Formula  Space group  System  Theory  Wavenumber of the lowest-lying optical phonon at the Brillouin zone centre (negative if imaginary) [cm⁻¹]
ordered Mg0.5Zn0.5O  P4/mmm  uniaxial [100] strain of +1%  PET-OMAD-S (machine-learned potential)  188.4